First-principles data

Formula & Symmetry & Case & Functional & Remark & Highest-frequency Γ mode without LO–TO splitting [cm-1] \\
\hline
Sr7CaAs4 & R3m & - & PET-MAD-S 1.6 (machine-learned potential) & without LO-TO splitting & 182 \\
rhombohedral AgPdLaMg & R3m, rhombohedral & - & SevenNet-0 (machine-learned potential) & without LO-TO splitting & 227 \\
tetragonal AlIn$_2$YN$_4$ & I$\bar{4}$, tetragonal & - & GGA-PBEsol & without LO-TO splitting & 632 \\
monoclinic Ag$_2$SiS$_3$ & C2/c, monoclinic & - & PET-OMat-S (machine-learned potential) & without LO-TO splitting & 518 \\
monoclinic NiV & P2$_1$/m, monoclinic & under uniaxial strain of +1.6% in the [010] direction, other dimensions fixed & MEAM (force field) & without LO-TO splitting & 340 \\
monoclinic Hg3SSeTe & Cm, monoclinic & with the lattice vectors of Cd3SSeTe & SevenNet-0 (machine-learned potential) & without LO-TO splitting & 231 \\
orthorhombic Bi$_2$MgBa$_2$ & Cmc2$_1$, orthorhombic & - & PET-MAD-S 1.6 (machine-learned potential) & without LO-TO splitting & 207 \\
orthorhombic Sn$_2$Hf & Cmcm, orthorhombic & biaxial ε$_∥$ = -2.25%, (001) plane & GGA-PBEsol & without LO-TO splitting & 178 \\
LaY2In3 & P4/mmm & - & PET-OMat-S (machine-learned potential) & without LO-TO splitting & 141 \\
orthorhombic AuK$_2$Br$_2$Cl$_2$ & Cmmm, orthorhombic & biaxial ε$_∥$ = -1.5%, (001) plane & HISS+SOC & without LO-TO splitting & 281 \\
cubic FeMoV$_2$ & Fm$\bar{3}$m, cubic & - & vdW-DF & without LO-TO splitting & 257 \\
cubic ZnAu$_7$ & Fm$\bar{3}$m, cubic & - & GGA-PBEsol & without LO-TO splitting & 164 \\
orthorhombic Ga$_2$Hf & Cmcm, orthorhombic & - & PET-OMAD-S (machine-learned potential) & without LO-TO splitting & 221 \\
tetragonal Ga$_3$PtLa & I4mm, tetragonal & - & GGA-PBEsol & without LO-TO splitting & 224 \\
Al5As2P3 & R3m & +1.5% biaxial strain in the (0001) plane, other dimensions held & GGA-PBEsol & without LO-TO splitting & 441 \\
WMo2Se2Te4 & P-6m2 & -1.5% biaxial strain in the (0001) plane & r2SCAN+rVV10 & without LO-TO splitting & 299 \\
Al3As2P & Imm2 & - & GGA-PBEsol & without LO-TO splitting & 419 \\
MgPo & F-43m & - & LDA & without LO-TO splitting & 226 \\
trigonal HgLaNaBr$_6$ & P312, trigonal & at a pressure of 1 GPa & HSEsol & without LO-TO splitting & 170 \\
trigonal ZrMgTeO$_6$ & P312, trigonal & biaxial ε$_∥$ = +2%, (11$\bar{2}$0) plane & GGA-PBEsol & without LO-TO splitting & 646 \\
LiBiOSe & P4/nmm & - & LDA & without LO-TO splitting & 478 \\
trigonal RhLaPoO$_6$ & P312, trigonal & - & PET-MAD-S 1.6 (machine-learned potential) & without LO-TO splitting & 630 \\
tetragonal AgZnZrHf & P4mm, tetragonal & - & GGA-PBEsol & without LO-TO splitting & 193 \\
trigonal Al$_2$YGe$_2$ & P$\bar{3}$m1, trigonal & - & r²SCAN & without LO-TO splitting & 297 \\
rhombohedral MoV$_2$N$_3$ & R32, rhombohedral & lattice fixed to that of Ta$_2$MoN$_3$ & GGA-PBEsol & without LO-TO splitting & 487 \\
tetragonal Co$_2$SrGe$_2$ & I4/mmm, tetragonal & - & MACE-MPA-0 (machine-learned potential) & without LO-TO splitting & 258 \\
orthorhombic PdNb$_2$Si$_2$ & Immm, orthorhombic & [100] axis strained uniaxially by +1.5% & r²SCAN & without LO-TO splitting & 482 \\
trigonal ZnBeTe$_2$ & P3m1, trigonal & biaxial ε$_∥$ = -1.5%, (0001) plane & GGA-PBEsol & without LO-TO splitting & 469 \\
Ag2CdGeSeTe3 & Cm & +1% uniaxial strain along [100] & GGA-PBEsol & without LO-TO splitting & 233 \\
rhombohedral NiPt & R$\bar{3}$m, rhombohedral & - & MACE-MPA-0 (machine-learned potential) & without LO-TO splitting & 241 \\
PdCuGa2 & Fm-3m & - & GGA-PBEsol & without LO-TO splitting & 164 \\
trigonal Al$_2$NbHf$_3$C$_2$ & P3m1, trigonal & - & GGA-PBEsol & without LO-TO splitting & 623 \\